formula; space group; case; method; remark; energy of substitution [eV]
lithium iron cobalt phosphide (Li2FeCoP2); P-4m2; substitutional copper on the lithium site (Cu_Li), substitution level 1/8; DFT-PBE; -; 1.1
titanium carbide (Ti8C5); R-3m; substitutional nitrogen on the carbon site (N_C) (site 3 of 3), substitution level 1/10; DFT (r2SCAN); -; -2.1
tantalum carbide (TaC); P6_3mc; substitutional boron on the carbon site (B_C) (site 1 of 2), substitution level 1/16; DFT-PBE; doubtful; 1.1
tantalum aluminum boride (TaAlB4); Pmmm; substitutional gallium on the aluminum site (Ga_Al), substitution level 1/4; MACE-MPA-0 (machine-learned potential); -; 1.9
orthorhombic OsB2; Pmmn; Fe substituting for Os, 1 in 8; DFT (r2SCAN); doubtful: it includes the strain energy of another functional's geometry; 0.4
L12 Au3Cu; -; substitutional lithium on the copper site (Li_Cu), substitution level 1/8; DFT-PBEsol; -; -1.3
ordered W0.5Mo0.5S2; P-6m2; substitutional niobium on the tungsten site (Nb_W), substitution level 1/4; DFT-PBE; doubtful: it includes the strain energy of another functional's geometry; -0.6
SnSi3C4; P-43m; Bi substituting for Sn, 1 in 8; PBE+D3(BJ); doubtful: it includes the strain energy of another functional's geometry; 2.9
zircon-type O4SiTh; -; substitutional lanthanum on the thorium site (La_Th), substitution level 1/8; SCAN; doubtful: it includes the strain energy of another functional's geometry; 3.8
zinc bismuth tin oxide (ZnBi2SnO6); R3; substitutional arsenic on the bismuth site (As_Bi) (site 2 of 2), substitution level 1/8; PET-OMat-S (machine-learned potential); -; 0.5
HfReS2Se2; P-6m2; substitutional arsenic on the selenium site (As_Se), at a (0001) biaxial strain of +2.4% (ordered structure's axes), site fraction 1/8; MACE-MPA-0 (machine-learned potential); doubtful: it includes the strain energy of another functional's geometry; 1.8
As2BIn2P; I-4m2; substitutional germanium on the boron site (Ge_B), substitution level 1/5; DFT-PBE; -; -1.6
cobalt nickel sulfide (CoNi2S4); Fddd; substitutional iron on the cobalt site (Fe_Co), substitution level 1/4; optB88-vdW; doubtful: it includes the strain energy of another functional's geometry; 0.0
HfIr3; Pm-3m; Mn substituting for Hf, 1 in 8; PET-OMat-S (machine-learned potential); -; 2.9
T2-MgAl2C2; P-3m1; Sn substituting for Al, 1 in 12; DFT-PBE; doubtful: it includes the strain energy of another functional's geometry; 4.1
cadmium sulfide (CdS); Imm2; substitutional indium on the cadmium site (In_Cd), -1% biaxial strain in the (110) plane, 1/16 doping; WC; doubtful: it includes the strain energy of another functional's geometry; 0.7
NbZrO4; P-4m2; Si substituting for Nb, under -2.4% of biaxial strain in the (001) plane, 1 in 4; MACE-MPA-0 (machine-learned potential); -; -1.7
gallium aluminum antimonide (Ga2AlSb3); P3m1; substitutional magnesium on the aluminum site (Mg_Al) (site 1 of 2), substitution level 1/6; PBE+D3; doubtful: it includes the strain energy of another functional's geometry; 0.3
In5P3As2; Cm; Ge substituting for As (site 2 of 2), 1 in 6; DFT-PBE; -; 1.3
paraelectric ISSb; Pnma; substitutional germanium on the antimony site (Ge_Sb), substitution level 1/8; rev-vdW-DF2; -; 0.8
ordered Si0.5Ge0.5; Cm; substitutional antimony on the germanium site (Sb_Ge) (site 2 of 7), substitution level 1/21; PW91; doubtful: it includes the strain energy of another functional's geometry; 1.0
ordered Ta0.75Nb0.25; Fm-3m; substitutional titanium on the tantalum site (Ti_Ta) (next to 4 Nb and 4 Ta), substitution level 1/24; optB88-vdW; doubtful: it includes the strain energy of another functional's geometry; 0.1
ordered Ge0.25Si0.75O2; Cmmm; substitutional aluminum on the silicon site (Al_Si) (site 1 of 2), substitution level 1/6; MACE-MPA-0+D3(BJ) (machine-learned potential); -; 0.5
cubic O3SrTi; Pm-3m; substitutional fluorine on the oxygen site (F_O), substitution level 1/24; DFT-PBEsol; doubtful; -0.5
Ge2S5Sc2; P-3m1; substitutional zirconium on the scandium site (Zr_Sc), substitution level 1/8; rev-vdW-DF2; -; 1.2
BiSbSeTe2; -; substitutional silicon on the antimony site (Si_Sb) in a sheet, substitution level 1/4; DFT-PBEsol; doubtful; 0.9
C15 Al2Ca; Fd-3m; substitutional lead on the aluminum site (Pb_Al), substitution level 1/32; AM05; doubtful: it includes the strain energy of another functional's geometry; 0.4
strontium tin sulfide (Sr2SnS4); Ama2; substitutional lead on the tin site (Pb_Sn), substitution level 1/4; DFT (r2SCAN); -; 1.2
ordered Hf0.75Zr0.25O2; P-4m2; substitutional titanium on the zirconium site (Ti_Zr), substitution level 1/4; DFT-PBE; -; 1.4
NbSSe3Ta; P3m1; substitutional antimony on the tantalum site (Sb_Ta), substitution level 1/4; PBE+D3(BJ); -; 3.5
Cd3Hg3Se2Te4; P1; substitutional silver on the mercury site (Ag_Hg) (site 1 of 3), substitution level 1/6; WC; doubtful: it includes the strain energy of another functional's geometry; 0.8
InBi; F-43m; Hg substituting for In, 1 in 16; DFT-PBE; doubtful; 0.4